First-principles data

Hf-Co-Ga compound Hf₆CoGa₂ [P6̄2m], (112̄0)-oriented surface
functional: r2SCAN meta-GGA
adsorption energy of intact H₂ (r²SCAN): -0.42 eV